First-principles data

Q: What does MEAM (force field) give for dhcp Al [P63/mmc] (+3% biaxial strain in the (0001) plane, other dimensions held) (remark: without LO-TO splitting)?
A: The top zone-centre optical mode is 284 cm^-1.